[HISS] Cd5SSe2Te2 (Cm, #8), (010) face, 6.6 Å thick layer: ionization potential = 6.25 eV
[r2SCAN+SOC] CaAu2GaAl (P4/nmm, #129), (100) face, 8.6 Å thick layer: surface energy = 1.01 J/m²
[PET-MAD-S 1.6 (machine-learned potential)] ordered Hf0.25Zr0.75P (Pm-3m, #221), As(P) center (next to 2 Hf and 4 Zr), 1 of 16 replaced: substitution energy = 0.47 eV
[DFT-PBEsol] Pt4Pd5Ge4 (I4/m), (101) surface, 11.1 Å film: density of states within about 0.2 eV of the Fermi level = 0.421 states/eV per atom
[r2SCAN+D3(BJ)] Ba2Si (Pnma, #62): volume = 37.7 Å³ per atom
[OFR2] Sr2IrAuC (P4/mmm, #123), Si(C) center, 1 of 6 replaced: density of states within about 0.4 eV of the Fermi level = 0.364 states/eV per atom
[DFT (LDA)] MgIrGe (P4/nmm, #129): density of states within about 0.4 eV of the Fermi level = 0.385 states/eV per atom
[DFT-PBEsol] ZrTi2Se6, two-dimensional structure: density of states within about 0.4 eV of the Fermi level = 0.251 states/eV per atom